Computed values

Calculations on K3DySi2O7 (P63/mcm) with r2SCAN yield a mean K on-site force constant of 43 N/m, a mean Dy on-site force constant of 270 N/m, a mean Si on-site force constant of 744 N/m and a mean O on-site force constant of 281 N/m.
With r2SCAN+U, we obtain for SrLaNiRuO6 (Pc, monoclinic) a mean Sr on-site force constant of 118 N/m, a mean La on-site force constant of 158 N/m, a mean Ni on-site force constant of 190 N/m, a mean Ru on-site force constant of 571 N/m and a mean O on-site force constant of 177 N/m.
Calculations on Zn2MnPd2O8 (C2/m, monoclinic) with r2SCAN yield a vibrational free energy F_vib at T = 50 K of 71 meV per atom, a vibrational free energy F_vib at T = 100 K of 70 meV per atom, a vibrational free energy F_vib at T = 200 K of 62 meV per atom, a vibrational free energy F_vib at T = 298 K of 48 meV per atom, a vibrational free energy F_vib at T = 600 K of -31 meV per atom and a vibrational free energy F_vib at T = 1000 K of -191 meV per atom.
Calculations on Ge2Sb2Se5 (P-3m1, trigonal) with r2SCAN+rVV10 yield an elastic bulk modulus of 39 GPa.
Calculations on Hf2NiRuSb2 (I-42d, tetragonal) with r2SCAN yield a √⟨u_c²⟩ of Sb at 298 K of 0.063 Å and a u_rms,⊥c(Sb, 298 K) of 0.063 Å.
Calculations on B-V2O5 (C2/c) with r2SCAN+SOC yield a Seebeck coefficient α (undoped, direction of maximum σ, T = 900 K) of -650 μV K⁻¹, an undoped Seebeck coefficient along the second-best conducting direction at 900 K of 124 μV K⁻¹ and a S (undoped, third-best conducting axis, 900 K) of 318 μV K⁻¹.
With r2SCAN, we obtain for Na2B12H12 (P2_1/c, monoclinic) a highest phonon frequency ω_max of 2602 cm-1, an average phonon wavenumber of 983 cm-1, a Debye temperature Θ_D based on the mean phonon frequency ⟨ω⟩ of 1886 K, a largest phonon band gap of 1419 cm-1, a zero-point energy correction of 182.8 meV per atom and a specific heat at constant volume at 298 K of 1.30 J/g·K.
With r2SCAN+rVV10, we obtain for Ca3GeSe4 (Pmm2, orthorhombic) (absolute temperature 300 K) a frequency below which phonons contribute 50% of κ_L in 100 nm grains of 93 cm-1 and a frequency below which phonons contribute 90% of κ_L in 100 nm grains of 187 cm-1.